| Crystal | Space group | System | Functional | Remark | Formation energy per atom [eV per atom] |
|---|---|---|---|---|---|
| W2AuSe4 | Fd-3m, cubic | - | HSE06 hybrid DFT | - | 0.14 |
| In4GaP4Bi | R3m | - | r2SCAN meta-GGA | - | -0.24 |
| Nd2CoO4 | I4/mmm | - | DFT (PBEsol) | - | -2.66 |
| calcium stannate | I4/mcm, tetragonal | - | DFT (PBEsol) | - | -2.29 |
| Sr2Au6In | Fm-3m, cubic | - | DFT (PBEsol) | - | -0.49 |
| Co3Ni4 | I4/mmm | - | r2SCAN-L | doubtful: it includes the strain energy of another functional's geometry | 0.00 |
| CrCo2Ni9 | P4/mmm, tetragonal | - | HSE06 hybrid DFT | doubtful: it includes the strain energy of another functional's geometry | -0.03 |
| ordered BiGaS1.5Te1.5 | R3m, rhombohedral | - | PET-MAD-S 1.6 (machine-learned potential) | doubtful: it includes the strain energy of another functional's geometry | -0.33 |
| SiSb2Te4 | R-3m, rhombohedral | R-3m atomic arrangement with 20% mixed pairs | DFT-LDA | doubtful: it includes the strain energy of another functional's geometry | -0.03 |
| Ni2CoCuIn8 | P422, tetragonal | - | rVV10 | doubtful: it includes the strain energy of another functional's geometry | 0.01 |
| IrB2 | Pmmn | - | DFT-LDA | doubtful: it includes the strain energy of another functional's geometry | -0.10 |
| lithium zinc germanate | I-42m, tetragonal | - | DFT (PBEsol) | - | -1.93 |
| Zr2Ti2BiSb | I4mm | - | r2SCAN meta-GGA | - | -0.55 |
| Mg2GaN | R-3m, rhombohedral | - | HSE06 hybrid DFT | - | -0.42 |
| NiMoF6 | R-3, rhombohedral | - | r2SCAN meta-GGA | - | -2.54 |
| NaLi3PtO4 | P1, triclinic | - | MS-PBEl | doubtful: it includes the strain energy of another functional's geometry | -1.22 |